Computed values

gas-phase dissociative ionization e⁻ + Co(EtCp)(OH) → Co(OH) + EtCp⁺ + 2 e⁻
functional: r2SCAN-D4//ωB97X-D3(BJ)
remark: not checked against measurements; a ground state's spin is unsure
reaction threshold energy from thermochemistry at 0 K: 11.19 eV

the reaction Mo(CH2CHCH2)4* → Mo(CH2CHCH2)3* + CH2CHCH2* on Mo(110) precovered with 11.4 O per nm², 1.75 nm² cell
functional: r2SCAN+rVV10//rev-vdW-DF2
remark: the same calculation in rev-vdW-DF2 missed its lab check on clean surfaces' barriers; the layer has a lower arrangement that the search missed; it binds differently on the clean surface
change in transition-state energy from the clean surface, with both energies relative to the gas: 2.44 eV

amorphous phase of In-Ga-Zn-O with 4:2:3 cation stoichiometry, In atom (with a share of the trapped electrons; neighbours O at 2.10, 2.22, 2.24, 2.37 and 2.45 Å; nearest metal In at 2.82 Å; 2.13 Å from the defect) at an O vacancy holding one H (charge -1; as H on metal; the missing O was bonded to 2 In and 2 Zn; nearest metals In at 1.7 Å, In at 2.1 Å, Zn at 2.3 Å, Zn at 2.3 Å and In at 3.2 Å)
functional: r2SCAN ΔSCF
remark: not checked against measurements; a learned potential made the glass; metals trap two of the electrons, and in HSE06 such forms are almost never as stable as charge +1; without the cell's charged background, about 0.2 eV higher per unit of positive charge
In 3d BE shift vs. mean In BE of the defect-free film: -0.23 eV

hydroxylated α-Al2O3(0001), with 15.3 bridging OH per nm², band of the bend of OH bonded to two Al (the 2nd highest in wavenumber of 3 such; one mode per cell) at the reacting site after the step O-H* + O-Hf(OH)3* → (O)2Hf(OH)2* + H2O (earlier: HfCl4 binds at O-H and loses Cl as HCl, then H2O replaces the grafted group's Cl with OH, releasing HCl (three times)), 1.4 nm² cell
functional: r2SCAN+rVV10
remark: not checked against measurements; the product may have lower forms
integrated IR absorption intensity per cell, polarised along the surface normal: 1.3 km/mol

otherwise bare InP(110), reaction CH3* + H* → CH4(g) (recombinative desorption) at two bonded surface atoms (In-CH3 and P-H), periodic surface cell, 1.47 nm²
functional: r2SCAN+rVV10
remark: not checked against measurements
energy change of reaction, final state = separated products: -0.09 eV
pre-desorption reaction energy (to adsorbed products): -0.31 eV
energy needed to release the adsorbed product into the gas phase: 0.22 eV

interstitial oxygen near the interface between amorphous Al2O3 and the underlying amorphous InGa3Zn2O8, 0.8 Å into amorphous InGa3Zn2O8 from interface 1, bonded to 1 O + 1 Zn at charge +1 and to 1 Al + 1 Ga + 1 Zn at charge -2
functional: HISS
remark: one site in one model; a metastable level in HSE06; includes a wider rearrangement of the stack; the defect moves or rebonds away from this site; not converged with the cell's size; its depth differs with its charge; the same calculation in HSE06 missed its lab check
-1/-2 trap level above the valence band edge of amorphous InGa3Zn2O8: 2.08 eV

Mo/Al(100), single adatom at a close-packed step
functional: PBEsol
remark: the same calculation in r2SCAN+rVV10 missed its lab check on barriers; the adatom is metastable, as it's lower once it enters or rearranges the surface; it may sink or react before it hops; functionals disagree on its spin
activation energy for adatom hopping along the foot of the step: 0.373 eV
E_hop for descent over the step (from the upper edge): 2.295 eV
push-out barrier for step descent, from the upper edge: 0.014 eV

wurtzite GaN in P63mc, Mn on Ga's site next to a vacancy of N, net spin 3 μB at charge +2 and 4 μB at charge +1
functional: HISS
mass-weighted displacement ΔQ between charge states +2 and +1: 1.89 amu^½ Å
maximum ionic displacement between the +2 and +1 charge states: 0.16 angstrom